DFT (r2SCAN) predicts that vacancy-assisted In migration in Ta<sub>2</sub>AlC (P6<sub>3</sub>/mmc) (substituting for Al, as a complex with a vacant Al site) has an In magnetic moment in the lowest-energy configuration of 0 Bohr magnetons, a defect relaxation volume in the ground state of 4.2 Å^3, a shortest In-Ta distance in the lowest-energy state of 2.83 angstrom and a shortest In-Al distance in the lowest-energy state of 2.99 angstrom.